First-principles data

Formula; Space group; System; Theory; Result
ZnTi₃; I4/mmm, tetragonal; -; HSE; "density of electronic states g(E) within roughly 0.2 eV on either side of the Fermi level 0.670 states/eV per atom; mean Fermi velocity ⟨vF⟩ 2.594 10⁵ m/s"
Al₂Lu₆O; Fm3̄m, cubic; -; HSE; "density of electronic states g(E) within roughly 0.2 eV on either side of the Fermi level 0.673 states/eV per atom; Voigt–Reuss–Hill shear modulus 46.53 GPa; Young's modulus (Voigt–Reuss–Hill average) 113.9 GPa; c11 114.7 GPa; c12 46.05 GPa; c44 57.04 GPa"
ZrTaGaC; P-3m1; -; GGA-PBEsol; "density of electronic states g(E) within roughly 0.2 eV on either side of the Fermi level 0.287 states/eV per atom; Voigt–Reuss–Hill shear modulus 112.1 GPa; Young's modulus (Voigt–Reuss–Hill average) 275.5 GPa; c11 319.8 GPa; c12 91.06 GPa; c13 107.0 GPa"
HfTi₂C₃; Immm, orthorhombic; -; LDA; density of electronic states g(E) within roughly 0.2 eV on either side of the Fermi level 0.150 states/eV per atom
Nb₃Ti₂N₅; P6̄m2, hexagonal; -; mBEEF; "density of electronic states g(E) within roughly 0.2 eV on either side of the Fermi level 0.182 states/eV per atom; spin polarisation near the Fermi level -40.42 %; maximum local spin moment 0.761 μB"
1T-TaSe2; P-3m1; -0.8% uniaxial strain along [11-20]; LDA (VWN); "density of electronic states g(E) within roughly 0.2 eV on either side of the Fermi level 0.526 states/eV per atom; mean Fermi velocity ⟨vF⟩ 5.201 10⁵ m/s"
CoIrMnGe; F4̄3m, cubic; -; r²SCAN; "density of electronic states g(E) within roughly 0.2 eV on either side of the Fermi level 0.254 states/eV per atom; mean Fermi velocity ⟨vF⟩ 6.217 10⁵ m/s; spin polarisation near the Fermi level 82.28 %; maximum local spin moment 3.545 μB"
La2Zn3; P-3m1; on the lattice of Sr2Zn3; vdW-DF-cx; density of electronic states g(E) within roughly 0.2 eV on either side of the Fermi level 1.079 states/eV per atom
Ta₄SiC₂As; P6̄m2, hexagonal; -; r²SCAN; density of electronic states g(E) within roughly 0.2 eV on either side of the Fermi level 0.234 states/eV per atom
AlAuInCa; Cmc2₁, orthorhombic; -; HSEsol; density of electronic states g(E) within roughly 0.2 eV on either side of the Fermi level 0.235 states/eV per atom
Ag₂Zr₂Ca; I4/mmm, tetragonal; constrained to the CaZr₂Pt₂ lattice; HISS; density of electronic states g(E) within roughly 0.2 eV on either side of the Fermi level 1.076 states/eV per atom
Ta2Nb3C2N3; P-6m2; -; vdW-DF-cx; density of electronic states g(E) within roughly 0.2 eV on either side of the Fermi level 0.433 states/eV per atom
RuNb₂; P3̄m1, trigonal; at 8 GPa; optB88-vdW; density of electronic states g(E) within roughly 0.2 eV on either side of the Fermi level 0.514 states/eV per atom
BaIrSiO6; P312; -; vdW-DF-C09; "density of electronic states g(E) within roughly 0.2 eV on either side of the Fermi level 0.663 states/eV per atom; spin polarisation near the Fermi level 28.47 %; maximum local spin moment 0.600 μB"
Al₃CuAg₂W₂; P4mm, tetragonal; -; HSE12s+SOC; density of electronic states g(E) within roughly 0.2 eV on either side of the Fermi level 0.356 states/eV per atom
MoP₂; C2/m, monoclinic; -; r²SCAN; density of electronic states g(E) within roughly 0.2 eV on either side of the Fermi level 0.224 states/eV per atom